At the binary-encounter-Bethe (BEB) theory on Hartree-Fock orbitals with an ωB97M-V threshold level, gaseous NF (name: nitrogen monofluoride) (remark: this method missed its lab check) shows a maximum total EI cross section of 2.59 Å².
According to HISS, near-interface In vacancy in Al₂O₃/In₀.₅Ga₀.₅As(110) (2.6 Å into the In0.5Ga0.5As from interface 2, the lower (110) face of In0.5Ga0.5As against Al2O3, at a site bonded to 4 As, Fermi level at the VBM of In0.5Ga0.5As, against tetragonal In) (remark: one site in one model; includes a wider rearrangement of the stack; the defect moves or rebonds away from this site; a charge may be bound only by the small cell; an unsure charge correction; a hybrid's energy for a metal is a doubtful reference; not checked against measurements) has a formation energy for a defect charge of -3 of 3.58 eV.
According to GGA-PBEsol, a He interstitial defect in zinc-blende InP (in the lowest-energy configuration along its migration path) (remark: a rival form or path lies close; the same calculation in r2SCAN missed its lab check) has a one third of the trace of the isotropic elastic dipole tensor, Tr(P)/3, in the 0 charge state (positive if the defect expands the lattice) of 1.6 eV.
At the r2SCAN on HSE06 geometries level, a P–Sc defect pair (P(Si)–Sc(Si)) in 4H-SiC (4H polytype, charge +1, spin 1/2, on the quasi-cubic site of Si and the quasi-cubic site of Si, about C1 symmetry, nucleus: C with 3 Si at 1.86 to 1.88 Å and 1 Sc at 2.15 Å, with the most spin) shows a spin density integrated over the atom's Voronoi cell of 0.479 electrons.